DFT results

(110)-oriented TiNbSi4 surface (space group F222), 6.3 Å film by PET-OMAD-S (machine-learned potential) => γ_surf 2.5 J/m2
(100)-oriented Ga2AlSbAs2 surface (space group Imm2), 6.2 Å film by GGA-PBEsol => average nearest-neighbor distance 2.501 Å, slab thickness between the outermost nuclei 4.871 Å, closest atom–atom distance 2.456 Å
Na2TiO3 (space group C2/c) by r2SCAN+D3(BJ) (remark: doubtful: it includes the strain energy of another functional's geometry) => formation energy -2.7 eV per atom [measured: Na2TiO3 (phase not stated): formation enthalpy -1591.2 kJ/mol (298 K)]
HfSi, (100) surface slab, about 10 Å thick by GGA-PBEsol => E_vac − E_F 2.9 eV
MoW5 (space group Cmmm), (010) surface, 20.2 Å film by LDA => E_vac − E_F 4.7 eV
Zr2GeSiO8 (space group I-4), neutral antisite germanium on the zirconium sublattice (Ge_Zr) (site 2 of 2), 24-atom cell by HSE03 => theoretical HOMO-LUMO energy gap ΔE_HL 2.722 eV
CdSn2O3 (space group C2/m), (100) surface, 13.7 Å film by PBE0@PBE => ionization potential (IP) 5.0 eV
BiSbS3, ultrathin sheet by GGA-PBE => electron affinity χ 5.3 eV
GeTe, (11-20) surface slab, about 13 Å thick, with Cd for the outermost Ge by RPBE => theoretical minimum vertical band gap 0.949 eV
CaPbHfTiO6 (space group Pm) by GGA-PBEsol (remark: doubtful) => average electron effective mass 0.98 mₑ
ordered SnS1.75Se0.25 (space group Pm), bismuth-for-tin substitution (Bi_Sn) (site 4 of 4), 1 in 8 by revPBE+D3(BJ) (remark: doubtful: the moment doesn't fit the electron count, so bands are partly filled on this k-mesh) => net spin magnetic moment per cell 0.541 μB, largest single-site spin moment (m_max) 0.088 μB
(010)-oriented MgMnS2 surface (space group Cm), 5.5 Å film by HSE06 (remark: not the ground state) => magnetization M 1.2 Bohr magnetons per atom
ordered MoS1.5Se0.5 (space group P3m1), nitrogen-for-sulfur substitution (N_S) (site 2 of 3), 1 in 12 by PET-OMat-S+D3(BJ) (machine-learned potential) => ΔE_sub 2.0 eV
In4SbAs2P (space group P-42m) by PET-OMat-S+D3(BJ) (machine-learned potential) => formation energy -0.1 eV per atom
(100)-oriented In3P2Sb surface (space group Imm2), 8.6 Å film by HSE06 => theoretical minimum vertical band gap 1.881 eV
(100)-oriented ordered Sn0.5Si0.5O2 surface (space group I-4), 5.3 Å film by GGA-PBEsol => ionization potential (IP) 7.7 eV